Calculated properties

formula	space group	case	theory	remark	result
Nb2Hf2C3	P-1	-	DFT-r2SCAN	-	lattice constant a 3.239 Å; lattice constant b 5.513 Å; lattice constant c 5.641 Å
IrFe3	P4/mmm	platinum substituting for iridium (Pt_Ir), 1 in every 8 substituted	DFT-r2SCAN	-	lattice constant a 4.177 Å; lattice constant c 2.931 Å; mean distance from the doped site to its 8 nearest neighbours 2.567 Å; change in volume per atom 0.385 %
InMgCa	P31m	neutral calcium-on-magnesium antisite (Ca_Mg), simulation box of 27 atoms	DFT-HSE06	-	density of states within about 0.4 eV of the Fermi level 0.482 states/eV per atom
Al4AgPd3Y2	P-4m2	neutral palladium monovacancy (V_Pd) (4-fold site), 30-atom cell, μi = μi(pure element)	rev-vdW-DF2	doubtful: it includes the strain energy of another functional's geometry	defect formation energy 2.19 eV
SrCa2Zn2Ga2	R-3m	(11-20) surface, 11.2 Å film	DFT-r2SCAN	-	density of states within about 0.2 eV of the Fermi level 0.487 states/eV per atom
BaSi2TeO8	C2/m	aluminum substituting for silicon (Al_Si), 1 in every 6 substituted	rMS-RPBEl	-	net spin moment of the cell 1 μB; largest spin moment on one atom 0.704 μB
La2STe2	Cmc21	-	PBEsol+D3(BJ)	-	calculated smallest direct gap 1.192 eV
CrBaP2O7	P-1	neutral oxygen monovacancy (V_O) (site 6 of 7), simulation box of 44 atoms	DFT-HSE06	-	mean outward shift of the defect site's first shell of neighbours -0.332 Å; largest shift of a host atom 0.544 Å
AlGa3Zr3	-	slab cut parallel to the (100) plane, thickness ≈ 10 Å, indices referred to the ordered cell, Cd substituted for the outermost Al	DFT-PBEsol	-	work function 3.91 eV
A15 RhCr3	-	nickel substituting for rhodium (Ni_Rh), 1 in every 8 substituted	DFT-HSE06	doubtful: the cells may differ in a second way, such as a distortion that only some of them made, so their differences needn't come from the stated change	density of states within about 0.4 eV of the Fermi level 0.723 states/eV per atom
Al4Ag6Ni5Cu	Fmm2	-	EAM (force field)	-	shear modulus (Hill average) 32.47 GPa; Young's modulus (Hill average) 88.94 GPa; highest zone-centre vibration of the computed cell 283.2 cm⁻¹; energy of mixing from Cu3Ag3Al2 and Ni3Ag3Al2 in the Pmm2 structure 0.900 meV/atom; Poisson's ratio (Hill average) 0.370; longitudinal speed of sound in a polycrystal 4.541 km/s
ordered Cd0.5Hg0.5Te	-	slab cut parallel to the (001) plane, ≈12-Å-thick layer, indices in the ordered crystal's lattice basis	HSE12s	-	calculated band gap 1.50 eV
V2ZrHf2Se10	C2/m	ultrathin sheet, 1-layer	r2SCAN+rVV10	-	work function 5.90 eV
TaAl2NaO6	R-3	-	N12	-	calculated band gap 4.52 eV
Ca3Pd4Sn2	C2/m	-	DFT-PBEsol	-	energy of formation -0.75 eV per atom
Pt3Ni5Ge3Si5	Cm	Co substituting for Ni (next to 3 Ge, 3 Ni, 1 Pt and 3 Si), 1 in 10	HSE12	-	density of states within about 0.4 eV of the Fermi level 0.206 states/eV per atom